First-principles data

When In2O3 (Ia-3) with P on 6.25% of the In sites (1.9×10²¹ cm⁻³) (periodic array of neutral dopants, site beside 6 O, at the undoped r2SCAN lattice, site symmetry 2, no spin-orbit coupling) is calculated with r2SCAN (remark: not checked against measurements; the host is distorted throughout the cell; one dopant per cell can't show mixed charge states), the ratio of free-electron concentration to dopant concentration is 2.
We ran HSE06 on r2SCAN geometries on BAs (F-43m) with 3.12% of the B atoms replaced by C (1.1×10²¹ cm⁻³) (neutral dopants on a regular lattice, r2SCAN cell of the dopant-free crystal, SOC off) (remark: not checked against measurements; one dopant per cell can't show mixed charge states) and found that its ratio of free-electron concentration to dopant concentration is 1.
When hexagonal 2H-MoS2 (P63/mmc) with Mo sites 4.17% occupied by Re (7.7×10²⁰ dopants/cm³) (layered crystal in bulk form, neutral dopant superlattice, r2SCAN+rVV10 cell parameters of the undoped host, SOC excluded) is calculated with r2SCAN on r2SCAN+rVV10 geometries (remark: not checked against measurements), the ratio of free-electron concentration to dopant concentration is 1.
We ran LAK on r2SCAN geometries on Ta-doped cubic SrTiO3 (Pm-3m) with 12.5% of the Ti sites substituted (2.1×10²¹ cm⁻³) (neutral dopants on a regular lattice, r2SCAN cell of the dopant-free crystal, SOC off) (remark: not checked against measurements; forms that distort the whole host were lower) and found that its ratio of free-electron concentration to dopant concentration is 1.
When Sn-substituted GaSb (F-43m, 3.12% Sn occupancy on the Ga site, 5.5×10²⁰ cm⁻³) (ordered doping with neutral centers, lattice parameters constrained to undoped r2SCAN+rVV10 values, excluding spin-orbit coupling) is calculated with TASK on r2SCAN geometries (remark: not checked against measurements), the ratio of free-electron concentration to dopant concentration is 1.
When S-doped InAlP2 (P4̅m2), 6.25% S_P, 1.4×10²¹ cm⁻³ (ordered alloy, periodically repeated neutral dopants, lattice constants fixed at the undoped r2SCAN values, no SOC) is calculated with LAK on r2SCAN geometries (remark: not checked against measurements), the ratio of free-electron concentration to dopant concentration is 1.
When 2H-WSe2 (P63/mmc) with Cl on 1.56% of the Se sites (5.0×10²⁰ cm⁻³) (bulk layered crystal, periodic array of neutral dopants, at the undoped r2SCAN+rVV10 lattice, no spin-orbit coupling) is calculated with r2SCAN on r2SCAN+rVV10 geometries (remark: not checked against measurements; one dopant per cell can't show mixed charge states), the ratio of free-electron concentration to dopant concentration is 1.
When BP (F-43m) with Se on 6.25% of the P sites (2.7×10²¹ cm⁻³) (periodic array of neutral dopants, at the undoped r2SCAN lattice, no spin-orbit coupling) is calculated with TASK on r2SCAN geometries (remark: not checked against measurements), the ratio of free-electron concentration to dopant concentration is 1.